First-principles data

Q: What does MACE-MPA-0 (machine-learned potential) give for As2S6TiTl2 [P-3]?
A: The E_f is -0.5 eV atom⁻¹.

Q: What does DFT-PBEsol give for a neutral Cd-on-Sn antisite in Cd2SnO4 [Pbam] (28-atom cell)?
A: The M_tot per cell is 1.999 μ_B and the maximum site-projected spin moment is 0.247 μ_B.

Task: estimate the HSEsol result for the (10-10) surface of SnC [P63mc] (12.3 Å film, hydrogen-capped).
Answer: theoretical direct band gap 2.483 eV

Task: estimate the DFT-HSE06 result for a Sb dopant on a Si site (Sb_Si) in zincblende carborundum (1-in-16 replacement) (remark: doubtful).
Answer: M_tot per cell 0.250 μ_B and maximum site-projected spin moment 0.017 μ_B

Task: estimate the DFT (LDA) result for ordered In0.5Al0.5P [Cm].
Answer: a-axis lattice constant 6.902 Å, lattice parameter b 3.985 Å, lattice parameter c 6.905 Å, mass density 3.779 g/cm³, nearest-neighbor distance averaged over all atoms 2.394 Å and average nearest-neighbor distance around P (CN = 4) 2.442 Å

Q: What does DFT-PBEsol give for Si4TaTi [F222]?
A: The E_f is -0.6 eV atom⁻¹.

Task: estimate the DFT (LDA) result for a neutral Cu-site vacancy (V_Cu) (site 2 of 3) in CdCu3S4 [P3m1] (32-atom cell, chemical potentials of the pure elements).
Answer: defect formation enthalpy ΔH_f 2.1 eV

Task: estimate the DFT-PBEsol result for a neutral Ni-site vacancy (V_Ni) in fluorite-type nickel disilicide (supercell size: 24 atoms).
Answer: density of states within about 0.4 eV of the Fermi energy 0.292 states/eV per atom